{"formula": "clean Ru(0001)", "case": "S atom (bonded to 3 Ru of the surface) of adsorbed atomic S, coverage 0.99 × 10¹⁴ cm⁻²", "xc": "RPBE ΔSCF on r2SCAN+rVV10 geometries", "remark": "not checked against measurements", "work-function-corrected S 2p3/2 binding energy shift vs. S with 2 bonded H neighbours in H2S vapour (Φ of the adsorbate-free surface added) [eV]": -3.73}